Simulation summary

- ZnCd$_5$O$_6$ (space group R32): PBEsol (remark: doubtful: the cell and its end members may not have kept one structure) energy of mixing ΔE$_{mix}$ (reference states: CdO and ZnO, both in space group P63/mmc) 19.53 meV/atom